* CoAu<sub>2</sub>In<sub>2</sub> [P3m1, trigonal]: HSE06 near-Fermi-level density of states (DOS, window half-width ≈ 0.2 eV) 0.253 states/eV per atom, spin polarization near the Fermi level -11.15 %, highest spin magnetic moment among all atomic sites 2.038 μB